Simulation summary

At the r2SCAN+rVV10 level, N1 Tc1 (P63/mmc, #194) shows a V/N of 9.6 Å³ per atom.